Simulation summary

Crystal  Symmetry  System  Method  Result
La3Cu2Si4  P-62m  (0001) face  RPBE  E_ads(N) from RPBE -2.03 eV
YbCu  Pnma  (210) face  RPBE  E_ads(N) from RPBE -0.47 eV
Ca2Rh5B4  Fmmm  (010) face  RPBE  E_ads(N) from RPBE -0.64 eV
Sm2Mo2C3  C2/m  (20-1) face  RPBE  E_ads(N) from RPBE -0.32 eV
AcRh6GaGe3  Amm2  (122) surface  RPBE  E_ads(N) from RPBE -0.18 eV; RPBE adsorption energy difference E_ads(N) − E_ads(O) 0.04 eV
TcAuAl2  P4/mmm  (111) face  RPBE  E_ads(N) from RPBE -0.16 eV
thulium nickel borocarbide  I4/mmm  (112) face  RPBE  E_ads(N) from RPBE -0.20 eV
La2Rh2Al  C2/c  (100) face  RPBE  E_ads(N) from RPBE -1.13 eV
LiMgHfPd  P4/nmm  (001) face  RPBE  E_ads(N) from RPBE -0.70 eV
Y2Ir2Al  C2/c  (11-1) face  RPBE  E_ads(N) from RPBE -0.73 eV
CaPdAl2  Cmcm  (010) surface  RPBE  E_ads(N) from RPBE -0.53 eV
TmIr2P2  P4/nmm  (112) face  RPBE  E_ads(N) from RPBE 0.37 eV
LaNi3  R-3m  (0001) face  RPBE  E_ads(N) from RPBE -0.87 eV
MgIr3  Imm2  (100) face  RPBE  E_ads(N) from RPBE -0.36 eV; E_ads(O) from RPBE -0.11 eV; RPBE adsorption energy difference E_ads(N) − E_ads(O) -0.25 eV
ZrMoP  P-62m  (11-21) face  RPBE  E_ads(N) from RPBE -1.92 eV
Rh2Ir2Pt  C2/m  (21-1) surface  RPBE  E_ads(N) from RPBE -0.14 eV; E_ads(O) from RPBE 0.64 eV; RPBE adsorption energy difference E_ads(N) − E_ads(O) -0.77 eV